{"compound": "SrYZn2Ga2", "space_group": "P-3m1", "method": "TM", "calculated band gap [eV]": 0.0}